Calculated properties

| compound | space group | system | method | remark | result | experiment |
|---|---|---|---|---|---|---|
| SiGe | Pmma | Si-site Sn (site 3 of 3), 1 out of 24 | HSE | - | calculated maximum bandgap in the neighbourhood of the Fermi energy 0.931 eV; calculated E_gap (HOMO-LUMO) 0.931 eV | Si0.5Ge0.5 (alloy, amorphous): optical gap = 1.45 eV (film, hydrogenated a-Si,Ge:H, about 50 at.% Ge, glow discharge, Tauc plot) |
| SiS | - | neutral Si vacancy in a sheet, 48-atom cell, Si-rich | LDA | doubtful: it includes the strain energy of another functional's geometry | energy of formation 1.3 eV | - |
| W2Al | P-3m1 | - | EAM (force field) | - | Hill-averaged shear modulus GH 73.44 GPa; isotropic Young's modulus in the Voigt–Reuss–Hill (VRH) scheme 197.0 GPa; elastic stiffness coefficient c11 317.0 GPa; elastic stiffness coefficient c12 155.8 GPa; elastic stiffness coefficient c13 141.8 GPa; elastic stiffness coefficient c33 349.5 GPa | - |
| Y2IrNi | P21/m | (010) surface, 8.1 Å film | HSE | doubtful: it includes the strain energy of another functional's geometry | surface energy per unit area 1.4 J m-2 | - |
| ScIn2N3 | Immm | (010) surface, 7.0 Å film | r2SCAN+rVV10+SOC | - | ionization energy 4.3 eV | - |
| Ca2MgCoRh | C2/c | - | GGA-PBEsol | - | formation energy -0.1 eV per atom | - |
| orthorhombic vanadium pentoxide | Pmmn | (1 0 0) slab, film thickness 3.5 Å | PBEsol+DMFT | - | largest local d moment surviving at long times in the paramagnet 0.000 μB; largest unscreened (instantaneous) d-shell local moment 1.477 μB | - |
| tritin tetroxide | P2_1/c | Sn-site Ti (6-fold site), 1 out of 12 | optB88-vdW | doubtful: it includes the strain energy of another functional's geometry | substitution energy E_sub -4.7 eV | - |